Calculations on La2O6SrZr (space group P21/c) with DFT (PBEsol) yield an average distance from the Sr site to its 4 nearest neighbors of 2.364 Å.